## BaSrZrGeO6 (F-43m), K substituting for Ba, 1 in 4
PBEsol results
ΔE_sub: 4.3 eV

## rhombohedral barium metatitanate (R3m, #160), under +1% of biaxial strain in the (0001) plane
PBEsol results
computed largest gap near EF: 2.402 eV
computed energy gap between occupied and unoccupied states: 2.402 eV
measured: BaTiO3 (P4mm): band gap = 3.3 eV (n-type)

## SnSi4C3Ge2 (P3m1, #156)
r2SCAN results
formation energy per atom: 0.4 eV atom⁻¹

## (11-20) Ba2ScTaS6 surface (R-3, #148), 7.1 Å film
WC results
conduction band minimum below the vacuum level: 4.5 eV

## (11-20) α-molybdenum diboride surface, 10.6 Å film
r2SCAN results
DOS within ~0.2 eV of EF: 0.479 states/eV per atom

## (0001) beta-trisilicon tetranitride surface, 4.4 Å film
RPBE results
conduction band minimum below the vacuum level: 4.5 eV
measured: Si3N4 (amorphous): electron affinity = 2.1 eV

## In3Ga3Se2Te4 (Cm, #8), two-dimensional (2D) nanosheet, 2 layers
LDA results
remark: doubtful
conduction band minimum below the vacuum level: 4.3 eV

## TaNbN (P31m, #157), carbon at the nitrogen position (site 1 of 2), 1 in 9
r2SCAN results
unit-cell parameter a: 5.312 Å
c lattice constant: 4.951 Å
average distance from the impurity site to the 6 nearest atoms: 2.171 Å
relative change in mean atomic volume: 0.346 %

## InGaSe2 (R3m)
r2SCAN results
remark: doubtful: it includes the strain energy of another functional's geometry
formation energy per atom: -0.6 eV atom⁻¹

## (11-20) RbO3Br surface (R3m, #160), 9.2 Å film
PBE0@PBE results
ionization potential (IP): 8.1 eV

## rutile HfO2 (P42/mnm), (100) surface, 12.0 Å film
r2SCAN results
mean nearest-neighbor separation: 2.016 Å
distance between the top and bottom atomic planes of the slab: 11.57 Å
shortest nearest-neighbor distance: 1.969 Å

## LiCrPBr (P3m1, #156), sulfur at the bromine position, 1 in 9
PBE results
total spin moment ms of the cell: 26 μB
maximum atom-resolved spin moment: 3.386 μB

## (10-10) hexagonal close-packed aluminium surface, 7.4 Å film
r2SCAN results
work function Φ: 4.2 eV
measured: Al (Fm-3m): work function = 4.25 eV (clean surface in vacuum)

## PbGe7 (Pmm2, #25), neutral lithium interstitial, 32-atom cell
LDA results
DOS within ~0.4 eV of EF: 0.133 states/eV per atom

## IrPdSi2 (Pmn21)
SevenNet-0 (machine-learned potential) results
remark: doubtful: it relaxed to a cell whose proportions differ from the given one's by over 8%
Hill shear modulus: 30.87 GPa
E_Hill: 86.38 GPa
Voigt-Reuss-Hill Poisson ratio ν_VRH: 0.399
polycrystalline longitudinal elastic wave velocity vl: 4.290 km/s
aggregate shear-wave velocity VS: 1.757 km/s
elastic-constant Debye temperature TD: 241.5 K

## Ta2VSi6 (C222, #21)
PBE results
lowest optical-branch frequency at the BZ center (negative for an imaginary mode): 115.8 1/cm

## hexagonal diamond elemental silicon (P63/mmc, #194), neutral silicon vacancy, 48-atom cell
PBEsol results
average displacement of first-nearest-neighbor atoms away from the defect site: -0.376 Å
largest displacement magnitude among host-lattice atoms: 0.409 Å

## (11-20) CsRbClI surface (R3m, #160), 10.2 Å film
PBE results
computed bandgap: 3.5 eV

## CaSb2 (calcium diantimonide) (P21/m, #11), (010) face, 4.3 Å film
PBE results
work function Φ: 4.1 eV

## CoCuAl (F-43m), (110) surface, 3.9 Å film
r2SCAN results
remark: doubtful: it includes the strain energy of another functional's geometry
surface energy: 1.2 J m-2

## YSc2N3 (P-3m1)
PBEsol results
DOS within ~0.2 eV of EF: 0.028 states/eV per atom

## WTiSi2 (P-6m2)
PET-OMAD-S (machine-learned potential) results
volume: 15 Å^3/atom

## CuCdHfSnO6 (R3)
PBEsol results
ρ: 7.847 g/cc
mean nearest-neighbor separation: 2.065 Å
unit-cell parameter a: 5.410 Å
c lattice constant: 14.25 Å
mean separation ⟨d⟩ between tin and its 6 closest neighbors: 2.089 Å
mean separation ⟨d⟩ between hafnium and its 6 closest neighbors: 2.094 Å

## (11-20) Al4P2AsSb surface (R3m, #160), 4.1 Å film
PBE results
ionization potential (IP): 5.6 eV